Calculated properties

AlAg4Mg3 in No. 139 by DFT-PBEsol => bulk modulus B 82 GPa
Cd4HfSiO8 in P2/m by DD-RSH-CAM => theoretical minimum vertical band gap 3.649 eV